{"formula": "Pt3Pd2La", "sg": "#65", "xc": "PBEsol", "mean distance from Pt to its 6 nearest neighbours [Å]": 2.676}
{"formula": "PtZrTa2Se8", "sg": "#5", "xc": "PBE+D3(BJ)", "mean distance from Pt to its 6 nearest neighbours [Å]": 2.575, "mean distance from Zr to its 6 nearest neighbours [Å]": 2.673}